* Pb(111) on TaN-ended Ta2N(10−11) (ε-Fe2N structure): r2SCAN+rVV10 work of separation 1.50 J/m², work of adhesion (at most twice the metal's surface energy) 0.931 J/m², contact angle 0 degrees, spacing 2.23 Å
* Fm-3m Ag(111) on Pm-3m YPt3(111): r2SCAN+rVV10 work of separation 2.86 J/m², shortest distance across 2.85 Å, contact potential 0.0670 eV